Simulation summary

According to binary-encounter-Bethe (BEB) theory on Hartree-Fock orbitals with an ωB97M-V threshold, gaseous ReOF2 (name: difluorooxorhenium) (remark: not checked against measurements; Hartree-Fock's electronic state may differ from DFT's) has a σ_max (total electron-impact ionization) of 7.12 Å² and an electron energy E_max at peak ionization cross section of 104 eV.
At the binary-encounter-Bethe (BEB) theory on Hartree-Fock orbitals with an ωB97M-V threshold level, gaseous Co(SiCl3)(CO)3 (name: tricarbonyl(trichlorosilyl)cobalt) (remark: not checked against measurements; its ionization threshold is unsure; Hartree-Fock's electronic state may differ from DFT's) shows a σ_max (total electron-impact ionization) of 20.8 Å² and an electron energy E_max at peak ionization cross section of 89 eV.
According to binary-encounter-Bethe (BEB) theory on Hartree-Fock orbitals with an ωB97M-V threshold, gaseous NH2Br (name: bromoamine) (remark: not checked against measurements) has a σ_max (total electron-impact ionization) of 6.57 Å² and an electron energy E_max at peak ionization cross section of 69 eV.
At the binary-encounter-Bethe (BEB) theory on Hartree-Fock orbitals with an ωB97M-V threshold level, gaseous Si2Cl6 (name: hexachlorodisilane (HCDS)) (remark: not checked against measurements) shows a σ_max (total electron-impact ionization) of 22.2 Å² and an electron energy E_max at peak ionization cross section of 72 eV.
According to binary-encounter-Bethe (BEB) theory on Hartree-Fock orbitals with an ωB97M-V threshold, gaseous HfCl(OEt) (name: chloro(ethoxo)hafnium) (remark: not checked against measurements; Hartree-Fock's electronic state may differ from DFT's; the spin-orbit correction may lower a closed shell slightly too much) has a σ_max (total electron-impact ionization) of 14.5 Å² and an electron energy E_max at peak ionization cross section of 71 eV.
At the binary-encounter-Bethe (BEB) theory on Hartree-Fock orbitals with an ωB97M-V threshold level, gaseous SiF3I (name: trifluoroiodosilane) (remark: not checked against measurements) shows a σ_max (total electron-impact ionization) of 9.19 Å² and an electron energy E_max at peak ionization cross section of 82 eV.
According to binary-encounter-Bethe (BEB) theory on Hartree-Fock orbitals with an ωB97M-V threshold, gaseous ZnMe(SiMe3) (name: methyl(trimethylsilyl)zinc) (remark: not checked against measurements) has a σ_max (total electron-impact ionization) of 18.4 Å² and an electron energy E_max at peak ionization cross section of 70 eV.
At the binary-encounter-Bethe (BEB) theory on Hartree-Fock orbitals with an ωB97M-V threshold level, gaseous Ti(SiH3)4 (name: tetrakis(silyl)titanium) (remark: not checked against measurements; Hartree-Fock's electronic state may differ from DFT's) shows a σ_max (total electron-impact ionization) of 22.5 Å² and an electron energy E_max at peak ionization cross section of 60 eV.